First-principles data

| Compound | Space group | System | Functional | Remark | Result |
|---|---|---|---|---|---|
| Si2H6* dissociation to 2 SiH3* on the Si termination of Mo3Si(110) | - | - | rev-vdW-DF2 | an earlier saddle may be higher | Si···Si distance in the TS, breaking bond 3.30 angstrom; magnitude of the imaginary vibrational wavenumber at the saddle point, slab kept rigid 104 1/cm; total net Bader charge of the adsorbed species in the TS geometry -0.41 e; zero-point energy correction to the forward activation energy 0.00 eV |
| Cu2O(100) model of the Cu native oxide, with 5.6 bridging OH sites per nm² | - | reaction O-[C4H12NSi]* + Ru(EtCp)2 → O-Ru(EtCp)* + [C4H12NSi]EtCp (Ru(EtCp)2 = bis(ethylcyclopentadienyl)ruthenium) at a full inhibitor layer of bis(dimethylamino)dimethylsilane (bound by SiMe2(NMe2)2 + H* → SiC4H12N* + C2H7N; 1.4 per nm²), surface cell area 1.43 nm², p = 10 Pa | transition-state theory on optB88-vdW//r²SCAN+rVV10 | not checked against measurements; from a constrained structure, not a true saddle; the final products' energy is unknown; with estimated vibrations | log10(net TOF / s⁻¹) at 150 °C, without competing reactions -42.3; log10(net TOF / s⁻¹) at 250 °C, without competing reactions -34.5; log10(net TOF / s⁻¹) at 350 °C, without competing reactions -29.2 |
| the reaction CH3C* → CH2C* + H* on Cu(111) | - | - | rev-vdW-DF2 | - | r(C···H) of the scissile bond in the transition structure 1.59 angstrom; magnitude of the imaginary vibrational wavenumber at the saddle point, slab kept rigid 1125 1/cm; total net Bader charge of the adsorbed species in the TS geometry -0.56 e; zero-point energy correction to the forward activation energy -0.16 eV |
| rutile TiO2 with 1 Ge for Ti in 8 formula units | - | (001) film at +2% biaxial strain, space group C2/m, the ideal rutile cell's axes a ≤ b | DFT-LDA | not checked against measurements | unit-cell edge length a 4.623 angstrom; b-axis length 4.623 angstrom; lattice constant c 2.882 angstrom; V_f.u. 30.80 Å³; largest cell-angle deviation Δθ_max from 90° 0.1 ° |
| gaseous Zr(NMe2)(OH) | - | name: (dimethylamido)(hydroxo)zirconium | binary-encounter-Bethe (BEB) theory on Hartree-Fock orbitals with an ωB97M-V threshold | not checked against measurements; Hartree-Fock's electronic state may differ from DFT's; a ground state's spin is unsure; spin-contaminated | total electron-impact ionization cross section at 8 eV 0.851 Å²; total electron-impact ionization cross section at 10 eV 1.80 Å²; total electron-impact ionization cross section at 12 eV 2.76 Å²; total electron-impact ionization cross section at 15 eV 4.21 Å²; total electron-impact ionization cross section at 20 eV 7.05 Å²; total electron-impact ionization cross section at 30 eV 11.0 Å² |
| the reaction Al(CH3CH(CH2)CH3)F* → AlF* + CH3CH(CH2)CH3* on Al-terminated γ-TiAl(110) | - | - | r²SCAN+rVV10//rev-vdW-DF2 | the same calculation in rev-vdW-DF2 missed its lab check; the slab's lower magnetic state isn't used; the top lies below the separated reactants or products | activation energy from the adsorbed reactant 0.55 eV |
| parallel bilayer of SnS2 on H-MoTe2 in AbA BcA stacking | - | sites labeled bottom to top, uppercase for anions and lowercase for cations, strained to the same lattice parameter | HSE06-D3(BJ) on r²SCAN+rVV10 geometries | not checked against measurements | out-of-plane potential difference (top minus bottom, in vacuum) -112.5 mV |
| O1 Zn1 | - | vacancy–gallium defect pair (v_Zn–Ga_Zn), charge +1, spin 1, about Cs symmetry, nucleus: Ga with 4 O at 1.81 to 1.90 Å, part of the defect, 4.77 Å from the atom with the most spin | PBEsol on HSE06 geometries | the isotropic part lacks core polarization | ⁶⁹Ga isotropic hyperfine coupling -2.56 MHz; anisotropic part (A∥ − a_iso)/2 of the ⁶⁹Ga hyperfine interaction 0.17 MHz |
| Li + Lu system (two neutral atoms in free space) | - | lowest-energy state found, classical scattering from the repulsive branch, as a function of c.m. collision energy | scalar-relativistic ωB97M-V | not checked against measurements | momentum-transfer cross section at 100 eV 2.13 Å²; momentum-transfer cross section at 300 eV 1.11 Å²; momentum-transfer cross section at 1000 eV 0.502 Å²; momentum-transfer cross section at 3000 eV 0.213 Å² |
| gas-phase reaction Si(CH3)3(NHSi(CH3)3) + Si(OH)(CH3)(OSiH3)2 → Si(CH3)(OSiH3)2(OSi(CH3)3) + Si(CH3)3(NH2) | - | second reactant: a molecular model of a silanol beside a methyl; surface modeled: a low-k organosilicate | ωB97X-D3(BJ) | - | length of the newly formed Si–O bond in the first product 1.66 angstrom; Mayer bond order (MBO) of the newly formed Si–O bond in the first product 1.05; Hirshfeld atomic charge of the silicon at the reaction centre in the first product 0.46 e; r_H–N (new bond in product 2) 1.01 angstrom; Mayer bond order of the new H-N bond in the second product 0.95 |
| gas-phase reaction Sc(vinyl)3 → ScH(vinyl)2 + C2H2 | - | - | r²SCAN-D4//PBE0-D3(BJ) | not checked against measurements; the saddle lies below the separated products | ΔH‡_298K for a single step 151.3 kJ/mol |
| CH2CHCH2(ads) → CH2CHCH(ads) + H(ads) on RhAl(110) with mixed Al/Rh termination | - | - | rev-vdW-DF2 | not checked against measurements | surface reaction energy ΔE, each adsorbate in its own cell 0.54 eV |
| gaseous AlHPh | - | name: hydrido(phenyl)aluminium | ωB97M-V//ωB97X-D3(BJ) | - | Al 3p character of the orbital vacated on vertical ionization 48 %; Al 3s character of the orbital vacated on vertical ionization 26 %; H 1s character of the orbital vacated on vertical ionization 9 %; C 2p character of the orbital vacated on vertical ionization 8 %; proportion of the orbital losing an electron on vertical ionization that is not described by the free atoms' occupied shells 6 %; RMS radius of the orbital vacated by vertical ionization 1.8 angstrom |
| unsupported (111) nanosheet comprising 2 cationic layers of m-Hf0.5Zr0.5O2 (P21/c) | - | alternating planes of hafnium and zirconium, uptake of 4 H2O per 49 Å² cell on each face | HSE06 on r²SCAN+rVV10 geometries | not checked against measurements; sensitive to the arrangement of H; the k-mesh can miss a band edge | electron affinity (EA) from the bulk conduction band minimum, higher-vacuum-level face 1.88 eV; E_ea relative to the bulk conduction-band edge (face with the lower vacuum energy) 1.72 eV |
| Co1 Si2 | Fm-3m | Si on Co's site paired with interstitial Co, most stable configuration found | PBEsol + dilute-defect thermodynamics with r²SCAN vibrations | not checked against measurements; the vibrations may not be converged with the k-points | log10 of the equilibrium defect concentration per lattice site at 400 °C in the stoichiometric crystal -11.2; log10 of the equilibrium defect concentration per lattice site at 400 °C with 0.2 at.% excess Co -12.9; log10 of the equilibrium defect concentration per lattice site at 400 °C with 0.2 at.% excess Si -9.9 |
| C-type Y2O3 | - | substitutional silicon impurity at the yttrium site (Si_Y), at the 24d position, 6 × O at ⟨d⟩ = 2.28 Å | r2SCAN meta-GGA | this charge state isn't settled | nearest-neighbour Si–O distance, charge state +1 1.69 angstrom; distance of the Si atom from the lattice site, charge +1 0.35 angstrom; nearest-neighbour Si–O distance, charge state 0 1.67 angstrom; distance of the Si atom from the lattice site, charge 0 0.38 angstrom; nearest-neighbour Si–O distance, charge state -2 1.73 angstrom; distance of the Si atom from the lattice site, charge -2 1.08 angstrom |
| Si(100)-(2×1), with one F on each dimer atom | - | etch step (*Ge)2SiF2 → the surface without it + SiF2(g) (SiF2 leaving; once the site has reacted with 1 F2; Ge in place of three of the site's Si neighbours), 1.18 nm² cell | rev-vdW-DF2//r²SCAN+rVV10 | r2SCAN+rVV10 missed its lab check on barriers; a lower path may exist; no saddle was found | activation energy barrier 2.23 eV; maximum energy climb along the path through desorption, from any state to a later one 2.23 eV |
| amorphous phase of In-Ga-Zn-O with 3:1:1 cation stoichiometry | - | O atom (bonded to 4 In at 2.14 to 2.21 Å), defect-free quenched configuration #4 | LAK on r²SCAN geometries | such values missed their lab check; a learned potential made the glass | C_Q(¹⁷O) 2.14 MHz |
| the aqueous cleavage of the Si-H bond of SiH(GeH3)F-H (a cluster model of SiGe) by F⁻ | - | 3 further explicit waters, etchant at 1 mol/L, associative path | ωB97M-V/SMD//B3LYP-D4 | this method missed its lab check | gas-phase electronic energy component of the Gibbs free energy of activation at 25 °C 113.0 kJ/mol; ΔΔG‡_solv (continuum model, 25 °C) -2.7 kJ/mol; vibrational zero-point term in the activation Gibbs energy at T = 25 °C -14.5 kJ/mol; thermal contribution to the activation enthalpy (excluding zero-point energy) at 25 °C -0.9 kJ/mol; contribution of the entropy of activation to ΔG‡ at 25 °C (−TΔS‡) 0.6 kJ/mol |
| proton bound to O at the 180° domain wall on (100) in tetragonal BaTiO3 | - | coherently strained on SrTiO3, defect in the +1 charge state at (0.5, 0.5, 0) of the non-polar reference cell, areal defect density on the wall 1/65 Å⁻², flat-wall migration | HSE06 on r²SCAN+rVV10 geometries | not checked against measurements; may not be converged with the cell's length | energy barrier for moving the defect-free domain wall over the same wall area 0.413 eV |
| HfBr4 on am-HfO2 with a surface OH concentration of 6.7×10¹⁴ cm⁻² | - | not dissociated, surface concentration 0.84E14 cm-2 | r²SCAN+rVV10 | one small patch, and a learned potential made the glass | net QTAIM charge of the adsorbate -0.10 e; vacuum level shift upon adsorption 1.47 eV |
| gaseous tetramethylsilane (SiMe4) | - | C atom (bonded to 3 H and Si; one of 4 alike), isolated molecule | PBEsol ΔSCF on r²SCAN+rVV10 geometries | - | carbon 1s ionisation energy referred to the vacuum level and calibrated against one measured line 289.80 eV; carbon 1s core-electron binding energy shift (ΔCEBE) from C bonded to 4 H in gaseous CH4 -1.04 eV |
| dissociative electron attachment to gas-phase HfBr3 yielding Br⁻ and HfBr2 | - | - | ωB97M-V//ωB97X-D3(BJ) | not checked against measurements; spin-contaminated | thermodynamic threshold energy at 0 K 1.05 eV |
| amorphous indium-zinc oxide (1:5 In:Zn) | - | O atom (neighbours Zn at 1.99 Å (which has 4 O), In at 2.05 Å (5 O), In at 2.12 Å (5 O); 3.88 Å from the defect) at an O vacancy holding two H (charge 0; as two H on metals; the missing O was bonded to 1 In and 3 Zn; nearest metals Zn at 2.0 Å, Zn at 2.1 Å, In at 2.4 Å, Zn at 2.6 Å and Zn at 2.6 Å) | r2SCAN meta-GGA | such values missed their lab check; a learned potential made the glass; the sign means little, as η is near 1 | C_Q(¹⁷O) -4.53 MHz; quadrupolar asymmetry parameter η_Q 0.96 |
| B33 ZrPt | - | at the r2SCAN equilibrium geometry, lattice constants ordered a < c < b | r²SCAN + SOC | the lattice has imaginary phonons at 295 K in one or more functionals | mean Fermi velocity v_F 5.33 ×10⁵ m/s |
| gas-phase reaction InBr3(CO) → InBr3 + CO | - | - | ωB97M(2)//PBE0-D3(BJ) | this method missed its lab check | enthalpy of bond dissociation at 298 K 28.8 kJ/mol |
| cyclo[CCH(O)CHCHCH]* on Rh(211) | - | - | rev-vdW-DF2 | this method missed its lab check | E_f [H2O(g)/CH4(g)/H2(g) reference] 5.05 eV |
| the gas-phase dissociative ionization e⁻ + SiH2(NEt2) → SiH(NEt2) + H⁺ + 2 e⁻ | - | - | r²SCAN-D4//ωB97X-D3(BJ) | not checked against measurements | thermodynamic threshold energy at 0 K 15.95 eV |
| tetragonal (P42/nmc) ZrO2 co-doped with 3.12 at.% Ba and 6.25 at.% Nb (cation basis) | - | zero stress, one Zr29Nb2BaO64 special quasirandom structure (SQS) | HSE06 hybrid DFT | not checked against measurements; the tetragonal cell is distorted, and is tetragonal only on average; the cell is held, and may deform if free | average high-frequency dielectric constant ε_∞ 4.75 |
| zincblende SiGe | F-43m | interstitial nitrogen diffusion, an ordered alloy, path: the lowest for long-range travel, charge -1 | HSE06 hybrid DFT | not checked against measurements | migration energy barrier 1.19 eV; volume of migration, defined as +∂E_m/∂p -1.1 Å³; biaxial strain sensitivity of the activation energy for migration, (001) plane, tension positive, signed minimum over orientations -96 meV/%; rate of change of the diffusion barrier with equibiaxial tensile strain in the (001) plane, highest value over orientations 215 meV/%; min. dE_m/dε over orientations (uniaxial stress ∥ [110], tensile ε > 0) -46 meV/%; largest (most positive) strain coefficient of the migration energy among orientations, under uniaxial tension along [110] 180 meV/% |
| beta-Si3N4 | P6_3/m | hydrogen–silicon defect pair (H_i–Si_N), charge -1, spin 1/2, on the N site with 3 Si at a mean 1.74 Å, about C1 symmetry, nucleus: Si with 4 N at 1.71 to 1.74 Å, 4.75 Å from the atom with the most spin | HSE06 hybrid DFT | this charge is never the stable one | Voronoi spin population of the atom 0.008 electrons; atomic s spin population ρ_s (PAW sphere) 0.002 electrons; p contribution to the site's PAW-sphere spin magnetisation 0.003 electrons; d-orbital spin population in the atom's PAW sphere 0.001 electrons |
| N_O in amorphous In-Ga oxide (In:Ga = 3:1) | - | charge 0, bonds r(Ga–N) = 1.90 Å and 1.98 Å, r(In–N) = 2.15 Å | r2SCAN meta-GGA | a learned potential made the glass | QTAIM charge of that N atom -1.20 e |